| Formula | Case | Theory | Shortest interfacial Cl-Ni bond, adsorbate Cl to substrate Ni [Å] |
|---|---|---|---|
| Cl2 adsorbed on bare Ni(111) | coverage 1.20 per nm², reacted: split into 2 × Cl (on Ni), 1 Cl-Cl bond opened | r2SCAN+rVV10 | 2.28 |